Computed values

compound	space group	case	method	remark	result
α-cristobalite SiO2(101) slab bearing 4.9 single silanols (≡Si-OH) per square nanometer of surface	-	band of the C-C stretch of CH bonded to two C and Ru (mixed with the bend of CH bonded to two C and Ru; the higher in wavenumber of 2 such; one mode per cell) at the reacting site after the step O-H* + Ru(EtCp)(dmpd) → O-Ru(EtCp)* + Hdmpd (dmpd = 2,4-dimethylpentadienyl), cell area 1.6 nm²	rev-vdW-DF2	such values missed their lab check in r2SCAN+rVV10; the product may have lower forms	ω_harm 1439 cm^-1
InGaZnO4 in a low-density amorphous state at 5.53 g/cm³	-	O atom (bonded to 2 Ga and 2 Zn at 1.88 to 2.23 Å), pristine structure from quench run 2	r²SCAN	such values missed their lab check; a learned potential made the glass	nuclear quadrupole coupling constant C_Q of ¹⁷O 3.97 MHz; η (EFG) 0.64
clean NiAl(110)	-	surface Al atom (bonded to 6 Ni and 4 Al, and to Ni of the adsorbate; level with the adsorbate-free surface's top heavy atom) beside reacted Ni(CO)4 (split into C3NiO3 (on Al and Ni) and CO (on Ni)), θ = 1.08 nm⁻²	RPBE ΔSCF on r2SCAN+rVV10 geometries	its lab check passed, but had no case like this; its calibration, in a metal, may not carry over; other products may be lower	BE(Al 2p3/2) relative to the Fermi edge with single-line experimental calibration 72.49 eV
bilayer of MoSSe (S-Mo-Se from the bottom) on MoSe2 in AbA AbA stacking	-	sites labeled bottom to top, uppercase for anions and lowercase for cations, strained to the same lattice parameter	r2SCAN+rVV10	not checked against measurements	relative energy with respect to AbA BcB stacking 76.25 meV per unit cell; interlayer distance between facing atomic planes 3.785 angstrom; out-of-plane potential difference (top minus bottom, in vacuum) 679.1 mV
OH-terminated amorphous Ta2O5 (4.7 OH nm⁻²)	-	reaction [C2H5O]* + MoCl5 → Cl* + [C2H5O]MoCl4 at a full inhibitor layer of ethanol (bound by EtOH + OH* → C2H5O* + H2O; 4.7 per nm²), less one molecule per cell,, 1.27 nm² periodic slab, gas held at 10 Pa	transition-state theory on optB88-vdW//r2SCAN+rVV10	not checked against measurements; from a constrained structure, not a true saddle; in the adsorbed product the ligand only bridges to the surface; one patch of a glass that a learned potential made; the slab has a lower form; the top may be a constrained point on the way into the layer; with estimated vibrations	log10 k_r (reverse reaction, k_r in s⁻¹) at 400 °C 5.5
molecular O2 trapped interstitially in an amorphous In/Ga/Zn oxide, In:Ga:Zn = 1:1:2	-	void-adjacent site where it sits as triplet O2 in charge state 0, one O not bonded to any metal, the other bonded to Zn at 2.46 Å	HISS	a learned potential made the glass; not checked against measurements, and a related check on crystals missed; one site in one model	effective Hubbard correlation energy U of the defect 0.14 eV
single-layer Ga2Se3 with an α-In2Se3-type structure	-	at -2% biaxial strain, uniform polarization reversal at fixed lattice, starting with the fourfold metal below and sixfold above, s is the path length over all atoms	r2SCAN+rVV10	not checked against measurements	electrostatic potential step ΔV at path length s = 0.32 Å (upper minus lower vacuum) -1.30 V; electrostatic potential step ΔV at path length s = 0.63 Å (upper minus lower vacuum) -1.18 V; electrostatic potential step ΔV at path length s = 0.95 Å (upper minus lower vacuum) -1.00 V; electrostatic potential step ΔV at path length s = 1.23 Å (upper minus lower vacuum) -0.78 V; electrostatic potential step ΔV at path length s = 1.51 Å (upper minus lower vacuum) -0.53 V; electrostatic potential step ΔV at path length s = 1.9 Å (upper minus lower vacuum) -0.22 V
amorphous indium gallium zinc oxide with an atomic ratio of In:Ga:Zn = 3:2:1	-	In atom (neighbours O at 2.14, 2.16, 2.17 and 2.27 Å; H at 1.79 Å; nearest metal Ga at 2.98 Å; 1.79 Å from the defect) at an O vacancy holding two H (charge +2; as one H on metal and a hydroxyl; the missing O was bonded to 2 In and 1 Zn; nearest metals In at 1.9 Å, Zn at 2.3 Å, In at 2.6 Å, Ga at 2.9 Å and Ga at 3.3 Å)	r²SCAN	not checked against measurements; a learned potential made the glass; without the cell's charged background, about 0.2 eV higher per unit of positive charge; with the core hole its sign may differ	In 1s binding energy shift in the initial-state approximation, relative to the In mean in the pristine film 0.76 eV; In 1s binding energy shift in the initial-state approximation, relative to the same atom without the defect 0.26 eV
isolated neutral S–V atom pair	-	lowest-energy state found, classical scattering from the repulsive branch, as a function of c.m. collision energy	scalar-relativistic CCSD(T)	not checked against measurements; less sure, as one determinant describes the pair poorly	MTCS at 100 eV 3.12 Å²; MTCS at 300 eV 1.88 Å²; MTCS at 1000 eV 0.892 Å²; MTCS at 3000 eV 0.398 Å²
hydroxylated monoclinic HfO2(-111) surface (2.3 terminal OH/nm², 2.3 bridging OH/nm²)	-	surface Hf atom (bonded to 6 O, and to N of the adsorbate; 1.8 Å below the adsorbate-free surface's top heavy atom; one of 2 alike) beside the adsorbed product of the step O-H* + Zr(NMe2)4 → O-Zr(NMe2)3* + HNMe2, θ = 0.76 nm⁻²	r2SCAN+rVV10	the product may have lower forms	length of the shortest hafnium–oxygen bond 2.09 angstrom; Hf-O bond length (max) 2.28 angstrom; hafnium–nitrogen bond distance to the adsorbate 2.35 angstrom
wurtzite ZnO with Mg on 16.7% of the cation sites	-	stress-free, one quasi-random Zn40Mg8O48 cell, single domain	r2SCAN+rVV10	-	clamped-ion piezoelectric coefficient e33 -0.59 C/m2; ion-relaxation contribution to e33 1.97 C/m2; elastic stiffness coefficient C33, clamped-ion contribution 304 GPa
interstitial O in amorphous In-Zn oxide (In:Zn = 5:1)	-	at a site where it rests at charge 0 as a peroxide ion, with O bonded to Zn at 1.98 Å, Zn at 2.05 Å, In at 2.22 Å, and O bonded to Zn at 2.01 Å, In at 2.42 Å, In at 2.44 Å	r²SCAN	a learned potential made the glass; not checked against measurements, and a related check on crystals missed; one site in one model; includes a lasting rearrangement of the glass	(0/2−) transition level above the valence band 0.52 eV
HF2⁻-induced Si–C bond scission in SiF3–CH3 (low-k OSG cluster model) in aqueous solution	-	4 added explicit waters, c(etchant) = 1 mol/L, along the associative path	PBE0-D3(BJ)/SMD//B3LYP-D4	this method missed its lab check; the change with temperature is unreliable	log10 of the Eyring rate constant per bond (s⁻¹) at 80 °C and 1 M etchant -5.8
gallium-doped Hf0.75Zr0.25O2, monoclinic P21/c polymorph, 6.25% cation-site substitution, 1.56% of O sites vacant as compensation	-	fully relaxed, single Hf23Zr7Ga2O63 SQS	GGA-PBEsol	not checked against measurements	smallest pseudocubic lattice constant 5.105 angstrom; intermediate pseudocubic lattice parameter 5.154 angstrom; longest pseudocubic axis 5.283 angstrom
the reaction CH3CH2C* → CH3CHC* + H* on Mo(321)	-	-	harmonic transition-state theory on RPBE//rev-vdW-DF2	-	log10 of the forward rate constant in s⁻¹ at 200 °C 11.1; log10 of the forward rate constant in s⁻¹ at 300 °C 11.4; log10 of the forward rate constant in s⁻¹ at 400 °C 11.7; log10 of the reverse reaction rate per site in s⁻¹ at unit coverages and 300 °C 7.1
Ir	#225	stretched along [111] with all other stress components relaxed to a constant 8 GPa hydrostatic pressure, stress and strain in excess of their hydrostatic values	r²SCAN	past the first instability in r2SCAN	dilatation at 10% applied strain in tension 6.6 %; dilatation at 12.5% applied strain in tension 8.3 %; dilatation at 15% applied strain in tension 9.8 %; dilatation at 17.5% applied strain in tension 11.5 %; dilatation at 20% applied strain in tension 13.2 %; dilatation at 22.5% applied strain in tension 14.8 %